* ZrPd2O6 in P-31m, (11-20) surface, 10.2 Å film: HSE06 calculated smallest direct gap 1.847 eV